Computed values

## monoclinic Zn₂MgO₃ (P2₁), neutral native O interstitial, 24-atom supercell, elemental reference states
DFT (PBEsol) results
formation energy: 1.49 eV

## orthorhombic titanium monosilicide (TiSi) (Cmmm), neutral Si vacancy defect, 32-atom cell, Ti-rich growth conditions
r2SCAN meta-GGA results
formation energy: 0.88 eV

## monoclinic Al₂Ga₂N₂AsP (P2), neutral interstitial O atom, 32-atom supercell, elemental reference states
PBE+D3(BJ) results
remark: doubtful: it includes the strain energy of another functional's geometry
formation energy: -1.15 eV

## 3R-CuLaO₂, neutral O vacancy defect, 32-atom supercell, elemental reference states
DFT (PBE) results
formation energy: 5.07 eV

## CuPt-ordered GaP₀.₅As₀.₅ (R3m), neutral Ga on the As site, 28-atom supercell, elemental reference states
PBEsol+D3(BJ) results
formation energy: 2.23 eV

## rhombohedral AlTa (R3̄m), neutral Ta vacancy defect, 32-atom cell, Ta-rich growth conditions
MACE-MPA-0 (machine-learned potential) results
formation energy: 2.01 eV

## rock salt scandium mononitride, neutral N vacancy defect, 32-atom cell, Sc-rich growth conditions
SevenNet-l3i5 (machine-learned potential) results
formation energy: -0.47 eV

## ordered Sb₂S₁.₅Te₁.₅, neutral Sb on the S site (6-fold site) in a sheet, 20-atom supercell, elemental reference states
DFT (PBE) results
formation energy: 1.31 eV

## trigonal ordered W₀.₅Mo₀.₅S₀.₅Se₁.₅ (P3m1), neutral native Mo interstitial, 24-atom supercell, elemental reference states
rVV10 results
remark: doubtful: the cells may differ in a second way, such as a distortion that only some of them made, so their differences needn't come from the stated change
formation energy: 4.40 eV

## trigonal ordered SnS₁.₅Te₀.₅ (P3m1), neutral Sn vacancy defect (next to 3 S and 3 Te), 24-atom supercell, elemental reference states
PBE+D3(BJ) results
formation energy: 1.35 eV

## trigonal SnTiSe₄ (P3m1), neutral Se vacancy defect (site 3 of 4), 24-atom supercell, elemental reference states
DFT-LDA results
remark: doubtful: it includes the strain energy of another functional's geometry
formation energy: 1.29 eV

## monoclinic InAl₅N₆ (P2/m), neutral Al vacancy defect (site 3 of 3), 24-atom supercell, elemental reference states
PET-OMat-S (machine-learned potential) results
formation energy: 7.35 eV

## Y3ScIn2N6 (Pmmm), neutral N vacancy (next to 4 In and 2 Y), 24-atom cell, from the pure elements
DFT-LDA results
remark: doubtful: it includes the strain energy of another functional's geometry
formation energy: 1.99 eV

## trigonal Zn₂BeS₃ (P3m1), neutral native Be interstitial, 24-atom supercell, elemental reference states
DFT-LDA results
formation energy: 3.43 eV

## Hf2Se3Te (P3m1), neutral Se vacancy (site 2 of 3), 24-atom cell, from the pure elements
SevenNet-l3i5 (machine-learned potential) results
remark: doubtful: it includes the strain energy of another functional's geometry
formation energy: 3.27 eV

## orthorhombic NiLi₂O₂ (Immm), neutral O vacancy defect, 45-atom supercell, elemental reference states
r2SCAN meta-GGA results
formation energy: 4.46 eV